Simulation summary

DFT (r2SCAN) run on monoclinic ZrO2 (P21/c), Hf on Zr's site next to a vacancy of O, charge +2, on the O site with 3 Zr at 2.05 to 2.16 Å, atom: O with 3 Zr at 2.10 to 2.42 Å and 1 Hf at 2.13 Å, 2.1 Å from the defect finished: Bader charge of O (ground state) = -1.38 e, change in the Bader charge of O (from the perfect crystal) = -0.02 e
r2SCAN+rVV10 with HSE06 band edges + a polaron self-interaction correction run on Mg3CdTe4 (P-43m), K on Cd's site, an ordered alloy, in the growth that favours it most, with chemical potentials relative to the elements of -2.04 eV for K and -0.94 eV for Cd (remark: not converged with the cell's size; not checked against measurements) finished: formation energy with Fermi level at valence band top (charge 0) = 1.77 eV
hybrid DFT (HSE06) run on rutile tin(IV) oxide (P42/mnm), N-on-O substitution paired with a Ga-on-Sn substitution, charge -1, spin 1/2, about C2v symmetry, nucleus: Ga with 5 O at 1.98 to 2.04 Å and 1 N at 2.03 Å, part of the defect, 2.03 Å from the atom with the most spin finished: net spin on the atom (in its Voronoi cell) = -0.006 electrons, net s spin on the atom (in its PAW sphere) = -0.006 electrons, net p spin on the atom (in its PAW sphere) = -0.007 electrons, net d spin on the atom (in its PAW sphere) = 0.001 electrons
r2SCAN+rVV10//rev-vdW-DF2 run on SiCl adsorbed on Si-terminated Mo3Si(110) precovered with 14.8 F per nm², 1.35 nm² cell (remark: the same calculation in rev-vdW-DF2 missed its lab check on clean surfaces; the surface itself rearranges; the layer rearranges into a higher form than its reference, and a lower one may exist; the layer has a lower arrangement that the search missed; may include a further rebuilding of the surface; the clean surface was searched harder than the layer) finished: change in adsorption energy from the clean surface (positive if weaker) = 0.85 eV
LC-ωPBE-D3(BJ)/SMD//B3LYP-D4 run on aqueous oxidation of the Si-Si bond of SiF3-SiH2PH2 (a cluster model of phosphorus-doped silicon) by HO2⁻, 3 additional explicit water molecules, 1 M etchant, stepwise oxidation (remark: this method missed its lab check; the change with temperature is unreliable) finished: log10 of the Eyring rate per bond in s⁻¹ (80 °C, 1 mol/L of etchant) = 5.3
DFT (r2SCAN) run on single-layer MoS2 loaded with 5.7 nm⁻² of added O, recoil ejection of S from the surface, kick along the outward normal to the S atom, which has 2 S-Mo and 1 S-S bonds to the surface and lies 4.55 Å below the highest atom, 1.40 nm² cell at 0 K finished: mean length of its S-Mo bonds to the surface (before the kick) = 2.41 Å, length of its S-S bond to the surface (before the kick) = 2.34 Å, Bader charge of the kicked S (before the kick) = -0.37 e, mean Bader charge of the Mo bonded to it (before the kick) = 1.17 e, mean Bader charge of the S bonded to it (before the kick) = 0.18 e
LDA + Landauer transport run on Σ9(221)[1-10] STGB in CsCl-type RuAl with Mn substituted for Al, 1.25 at/nm² of solute (remark: the same calculation in r2SCAN missed its lab check on pure metals' clean boundaries; the solute hardly binds there; the solute's site lies off the boundary plane; what a magnetic solute adds depends strongly on the functional; may not be converged) finished: specific resistance of one spin channel alone (spin up) = 1.90 fΩ m², specific resistance of one spin channel alone (spin down) = 1.76 fΩ m²
RPBE//r2SCAN+rVV10 run on fluorinated β-Ga2O3(010), with 11.6 F per nm², ligand transfer F* + BCl3 → Cl* + BFCl2, which hands Cl to a top Ga atom (originally bonded to 3 F and 2 O), 1.37 nm² cell (remark: not checked against measurements; the ligand ends on another atom; the surface is metastable, as it has a lower form) finished: reaction energy (from the separated reactants to the separated products) = -0.75 eV
hybrid DFT (HSE06) run on cubic BAs (F-43m), Cu on B's site, in its lowest form at each charge (remark: not checked against measurements) finished: isotropic principal value of the elastic dipole (positive if it expands the crystal) (charge -2, Fermi level at the valence band top) = 10.5 eV
r2SCAN ΔSCF on r2SCAN+rVV10 geometries run on (0001) face of wurtzite-structure ZnO after hydroxylation, carrying 5.6 OH bridges per nm², surface O atom (bonded to 3 Zn, and to In of the adsorbate; 0.1 Å below the adsorbate-free surface's top heavy atom) beside the adsorbed product of the step O-H* + In(acac)3 → O-In(acac)2* + Hacac, θ = 0.92 nm⁻² (remark: its lab check passed, but had no case like this; the slab has an unscreened polarization field; the slab's own field lowers the top's lines by roughly 0.2 eV against the substrate's; the product may have lower forms) finished: core-level O 1s binding energy (from the vacuum level of the adsorbate-free surface, calibrated to one measured line) = 532.58 eV, core-level O 1s binding-energy shift (relative to the substrate's own line) = -0.69 eV, initial-state part of the O 1s shift (relative to the substrate's own line) = -0.64 eV
DFT (r2SCAN) run on a-InGaZnO4 model prepared by cooling at 270 K/ps, O atom (bonded to 2 In and 1 Zn; 2.78 Å from the defect) at two interstitial H from a split H2 (charge 0; as one H on metal and a hydroxyl; the metals nearest to either H are Zn at 1.7 Å, In at 2.1 Å, Zn at 2.5 Å, Zn at 2.5 Å and In at 2.7 Å) (remark: not checked against measurements; a learned potential made the glass; with the core hole its sign may differ) finished: initial-state O 1s binding-energy shift (relative to its element's mean in the defect-free film) = -0.50 eV, initial-state O 1s binding-energy shift (relative to the same atom without the defect) = 0.04 eV
DFT (r2SCAN) run on TiSi2 (Cmcm), neutral Ti vacancy (remark: not checked against measurements) finished: formation energy (against bulk Ti) = 2.93 eV
DFT (r2SCAN) run on nitrogen vacancy with added hydrogen near the interface between Si3N4 and (001) silicon, d_int = 3.7 Å (in a-Si3N4, from interface #1) (remark: one site in one model; the passivant doesn't stay bonded at the defect; its depth differs with its charge; not checked against measurements) finished: binding energy (positive if bound) relative to a free H atom (charge +1 before and after) = 2.32 eV
r2SCAN+rVV10 run on polar o-HfO2 with 6.25% of the cations replaced by Ba and 3.12% of the O sites left vacant as compensation, one Hf30Ba2O62 quasi-random supercell as a single-domain (111) film, equibiaxial strain of 0%, Voigt axes set with 1 on the long axis and 3 on the polarization vector counted from the fluorite structure (remark: not checked against measurements) finished: piezoelectric constant d33,f of a clamped film (along its normal) = -3.87 pm/V
binary-encounter-Bethe (BEB) theory on G0W0 levels//ωB97X-D3(BJ) run on gaseous ZrCp(NMe2)2, name: (cyclopentadienyl)bis(dimethylamido)zirconium (remark: not checked against measurements) finished: peak total electron-impact ionization cross section = 36.3 Å², electron energy at the peak of the ionization cross section = 70 eV
ωB97X-D3(BJ) run on gaseous V(NCO)4⁻, triplet, anion of: tetrakis(isocyanato)vanadium finished: zero-point energy = 1.427 eV